Simulation summary

| crystal | space group | functional | bulk modulus [GPa] |
|---|---|---|---|
| ThFe | Cmcm | r²SCAN | 66 |